Compound	Symmetry	Case	Method	Remark	Result
4H-SiC	-	P_Si-H_i associate, 4H phase, S = 1/2 center at the Si h site, net charge +1 e, local symmetry close to C_3v	r2SCAN on HSE06 geometries	this charge is never the stable one	net unpaired spin on all carbon atoms combined 0.35 electrons; net unpaired spin on all hydrogen atoms combined 0.04 electrons; net unpaired spin on all phosphorus atoms combined 0.40 electrons; net unpaired spin on all silicon atoms combined 0.21 electrons
α-quartz SiO2	P3221	C on Si's site next to a vacancy of O, charge +1, spin 1/2, about C1 symmetry	PBEsol on HSE06 geometries	this charge is never the stable one	net unpaired spin on all carbon atoms combined 0.02 electrons; net unpaired spin on all oxygen atoms combined 0.28 electrons; net unpaired spin on all silicon atoms combined 0.69 electrons
Si	-	Sn_Si-C_i associate, charge state -1, total spin 1/2, point group approx. Cs	DD-PBE0 on HSE06 geometries	probably depends on the cell's size	net unpaired spin on all carbon atoms combined 0.01 electrons; net unpaired spin on all silicon atoms combined 0.97 electrons; net unpaired spin on all tin atoms combined 0.03 electrons
beta-Si3N4	P63/m	C on N's site next to a vacancy of N, charge +1, spin 1/2, on the N site with 3 Si at a mean 1.74 Å and the N site with 3 Si at a mean 1.74 Å, about C1 symmetry	DD-PBE0 on HSE06 geometries	this charge is never the stable one	net unpaired spin on all carbon atoms combined 0.78 electrons; net unpaired spin on all nitrogen atoms combined 0.17 electrons; net unpaired spin on all silicon atoms combined 0.05 electrons